Within rev-vdW-DF2, atomic F on the Ni-terminated δ-Ni2Si(100) surface (axes b < a < c, the most weakly bound atom of an adsorbed layer of 9.6 F atoms/nm² (5 per cell), with the others left on the surface, most stable site) (remark: the layer reconstructs the surface, and other reconstructions may be lower; metastable, as a structure with another adatom moved lies lower) is found to have a height h of F above the top atoms of the bare surface of 1.68 Å, a nearest F–Si separation of 1.70 Å, a nearest F–Ni separation of 2.07 Å, a shortest distance from this fluorine atom to another fluorine atom of the layer of 2.47 Å and a partial charge on F from Bader analysis of -0.79 e.
Within rev-vdW-DF2, the transition state for diffusion of F into the Si-terminated tetragonal WSi$_{2}$(112) surface (adsorbed F at 4.8 nm⁻² (4/cell), least-bound atom only, rest left on the surface, connecting its best site in the top 2.15 Å with its best site 2.15–4.3 Å into the slab) is found to have a height h of F above the top atoms of the bare surface of -4.33 Å, a nearest F–Si separation of 1.64 Å, a nearest F–W separation of 2.13 Å, a shortest distance from this fluorine atom to another fluorine atom of the layer of 6.62 Å and a partial charge on F from Bader analysis of -1.01 e.